1. C adatom on Ru(0001) already carrying 3.9 CN species/nm², 1.02 nm² cell: rev-vdW-DF2 shortest C–Ru bond length between adsorbate and surface 1.88 angstrom